Simulation summary

| Crystal | Space group | Theory | Remark | Result |
|---|---|---|---|---|
| Lu2Au2In | #127 | DFT-r2SCAN | not checked against measurements; the lattice has imaginary phonons at 295 K in one or more functionals | Sh,closed/SFS (area ratio, closed hole pockets to total Fermi surface) 31 %; area fraction of open FS sheets 66 %; contribution of closed electron sheets to the total Fermi surface area 2 % |
| Pt3Ge2 | #63 | DFT-r2SCAN | not checked against measurements; the lattice has imaginary phonons at 295 K in one or more functionals | area fraction of open FS sheets 93 %; contribution of closed electron sheets to the total Fermi surface area 5 %; Sh,closed/SFS (area ratio, closed hole pockets to total Fermi surface) 2 % |